Calculated properties

We ran r2SCAN on cubic Laves phase YCo2 and found that its states at the Fermi level per eV per atom of its element (Y 4d) is 0.31 and its states at the Fermi level per eV per atom of its element (Co 3d) is 1.28. When KIrTeO6 (Imma) is calculated with r2SCAN, the field gradient Vzz (K) is 0.37 ×10²¹ V/m², the field gradient's asymmetry (K) is 0.01, the quadrupole coupling size (K) is 0.545 MHz, the highest NQR line (K) is 0.272 MHz, the field gradient Vzz (Te) is 12.0 ×10²¹ V/m² and the field gradient's asymmetry (Te) is 0.46. We ran r2SCAN+rVV10 on In3Te2Se (I4/mmm) and found that its field gradient Vzz (Te) is -2.71 ×10²¹ V/m², its field gradient's asymmetry (Te) is 0.00, its field gradient Vzz (Se) is 4.98 ×10²¹ V/m² and its field gradient's asymmetry (Se) is 0.00. When C36 MgNi2 is calculated with r2SCAN, the electrons per atom (filled shells, Ni 3d) is 9.0 and the band centre from the Fermi level (filled shells, Ni 3d) is -1.93 eV. When Y2MgZn4 (C2/m) is calculated with r2SCAN, the volume is 19.9 Å³/atom. When SnSi2O6 (C2/c) is calculated with r2SCAN, the field gradient Vzz (Sn) is -4.86 ×10²¹ V/m², the field gradient's asymmetry (Sn) is 0.77, the field gradient Vzz (Si) is 2.84 ×10²¹ V/m² and the field gradient's asymmetry (Si) is 0.46. When BaSr2CoF8 (P2/m) is calculated with r2SCAN+U, the elastic constant (C44) is 22.7 GPa, the elastic constant (C55) is 28.0 GPa, the elastic constant (C66) is 31.0 GPa, the elastic constant (C15) is -0.8 GPa, the elastic constant (C25) is 4.4 GPa and the elastic constant (C35) is -3.1 GPa. When PtCu2 (C2/m) is calculated with r2SCAN, the mean Bader basin volume (Pt) is 17.4 Å³ and the mean Bader basin volume (Cu) is 10.6 Å³. We ran r2SCAN+rVV10 on cadmium sulfide (R3m) and found that its energy above hull is 0.0 meV/atom, its cohesive energy is 2.99 eV/atom and its density is 4.79 g/cm³. Measurements on CdS (P63mc) find a cohesive energy of 538 kJ/mol, or 2.79 eV per atom (heats of formation). Measurements on CdS (hexagonal, P63mc) find a density of 4.83 g/cm³ (293 K). When PtGeS3 (C2/m) is calculated with r2SCAN+rVV10, the electrons per atom (filled shells, Pt 5d) is 8.7, the band centre from the valence band top (filled shells, Pt 5d) is -2.58 eV, the electrons per atom (filled shells, Ge 4s) is 1.2, the band centre from the valence band top (filled shells, Ge 4s) is -10.38 eV, the electrons per atom (filled shells, Ge 4p) is 2.2 and the electrons per atom (filled shells, S 3p) is 4.4. We ran r2SCAN on NpCu4Al8 (I4/mmm) and found that its mean Bader charge (Np) is 1.00 e, its mean Bader charge (Cu) is -1.40 e and its mean Bader charge (Al) is 0.57 e. We ran r2SCAN on Zr4GaGe3 (Pm) and found that its field gradient Vzz (Ga) is -4.37 ×10²¹ V/m², its field gradient's asymmetry (Ga) is 0.29, its quadrupole coupling size (Ga) is 18.1 MHz and its highest NQR line (Ga) is 9.15 MHz. When Zr8O3N (C2/m) is calculated with r2SCAN, the unscreened plasma energy of free electrons is 2.95 eV, the least unscreened plasma energy over polarisations is 2.55 eV, the lowest plasmon is 15.72 eV, the sunlight absorbed by an opaque piece is 47 %, the daylight through a 10 nm film is 29 % and the width of hyperbolic range is 0.00 eV. When Fr2MnBr6 (Fm-3m) is calculated with r2SCAN+U+rVV10, the largest spin moment within a sphere is 3.57 μB. We ran r2SCAN on Sc8C2N3 (C2/m) and found that its states at the Fermi level per eV per atom of its element (Sc 3d) is 0.46, its states at the Fermi level per eV per atom of its element (C 2p) is 0.042 and its states at the Fermi level per eV per atom of its element (N 2p) is 0.020. We ran r2SCAN + SOC on ScAsS3 (Pnma) and found that its valence spin splitting is 0.00 meV, its valence spin splitting coefficient α is 0.00 eV Å, its conduction spin splitting is 0.00 meV and its conduction spin splitting coefficient α is 0.00 eV Å. When CaAgBr4 (P21/c) is calculated with HSE06, the theoretical least direct gap is 1.25 eV. We ran r2SCAN on Zr2Ti2GeSi (P4mm) and found that its field gradient Vzz (Ti) is -1.43 ×10²¹ V/m², its field gradient's asymmetry (Ti) is 0.18, its quadrupole coupling size (Ti) is 8.53 MHz, its highest NQR line (Ti) is 1.82 MHz, its field gradient Vzz (Ge) is -0.75 ×10²¹ V/m² and its field gradient's asymmetry (Ge) is 0.00. When La2IrPtZn4 (Amm2) is calculated with r2SCAN, the colour CIELAB (L*) is 77, the colour CIELAB (a*) is -1, the colour CIELAB (b*) is 1 and the colour CIELAB (C*) is 1. We ran r2SCAN on Cd2InPaO6 (R3) and found that its nearest neighbours (In–O) is 2.15 Å, its nearest neighbours (Pa–O) is 2.17 Å and its nearest neighbours (Cd–O) is 2.22 Å. We ran r2SCAN on BaSn2O3 (C2/c) and found that its bulk modulus is 44 GPa. We ran r2SCAN on LaAg6Ga2 (P4/mmm) and found that its electrons per atom (filled shells, La 5d) is 2.1, its band centre from the Fermi level (filled shells, La 5d) is -2.08 eV, its electrons per atom (filled shells, La 4f) is 0.1, its band centre from the Fermi level (filled shells, La 4f) is -1.65 eV, its electrons per atom (filled shells, Ag 4d) is 9.8 and its band centre from the Fermi level (filled shells, Ag 4d) is -4.85 eV. We ran r2SCAN on SrPtAl (P4/nmm) and found that its reflectance (450 nm) is 58 %, its reflectance (550 nm) is 65 %, its reflectance (633 nm) is 66 % and its reflectance (650 nm) is 66 %. We ran r2SCAN on Cs2Tl3AgF12 (R-3m) and found that its volume is 20.0 Å³/atom. When La4SnS3 (I4/mmm) is calculated with r2SCAN+rVV10, the states at the Fermi level is 0.39 per eV per atom. When C17H16O4S2 (C2/c) is calculated with r2SCAN+rVV10 shifted to the HSE06 gap, the refractive index at 589 nm (at 48° from c) is 1.60, the refractive index at 589 nm (along b) is 2.03 and the refractive index at 589 nm (at 32° from a) is 2.10. When C12H12Eu2O16 (P-1) is calculated with r2SCAN+rVV10, the hole mass (at 9° from [10−1]) is 8.9 m_e, the hole mass (at 26° from [1−11]) is 23 m_e and the hole mass (at 20° from the normal to the ac plane) is 44 m_e. We ran HSE06 on Bi2MnSnO6 (R3) and found that its sizes of the largest moments within atomic spheres (Mn) is 4.19 μB. We ran r2SCAN on AcBi2O4At (P4/mmm) and found that its field gradient Vzz (O) is 8.64 ×10²¹ V/m², its field gradient's asymmetry (O) is 0.77, its quadrupole coupling size (O) is 5.35 MHz, its highest NQR line (O) is 1.47 MHz, its field gradient Vzz (At) is 13.6 ×10²¹ V/m² and its field gradient's asymmetry (At) is 0.00. We ran r2SCAN on magnesium ultraphosphate (P21/c) and found that its field gradient Vzz (Mg) is 0.53 ×10²¹ V/m², its field gradient's asymmetry (Mg) is 0.82, its quadrupole coupling size (Mg) is 2.53 MHz and its highest NQR line (Mg) is 0.688 MHz. When LaPtGa2Al (Imm2) is calculated with r2SCAN, the colour CIELAB (L*) is 80, the colour CIELAB (a*) is 1, the colour CIELAB (b*) is 7 and the colour CIELAB (C*) is 7. We ran r2SCAN on V2CrPd6 (Fmmm) and found that its states at the Fermi level per eV per atom of its element (V 3d) is 1.00, its states at the Fermi level per eV per atom of its element (Cr 3d) is 0.89 and its states at the Fermi level per eV per atom of its element (Pd 4d) is 0.36.